r2SCAN gives kesterite-type copper zinc tin sulphide a lattice parameter along the a axis of 5.413 Å and a unit-cell parameter c of 10.82 Å. In the lab, it shows a = 5.427, c = 10.854 Å (kesterite).